Computed values

α-cristobalite SiO2(101) slab bearing 4.9 single silanols (≡Si-OH) per square nanometer of surface, band of the Hf-O stretch of OH bonded to Hf and Zr (mixed with the skeletal bend at Zr bonded to three Cl and two O; one mode per cell) at the reacting site after the step Hf-O-H* + ZrCl4 → Hf-O-ZrCl3* + HCl (earlier: HfCl4 binds at O-H and loses Cl as HCl, then H2O replaces the grafted group's Cl with OH, releasing HCl (three times)), lateral cell size 1.6 nm²
functional: r²SCAN+rVV10
remark: such values missed their lab check in r2SCAN+rVV10; the product may have lower forms
band position (harmonic approximation): 534 cm^-1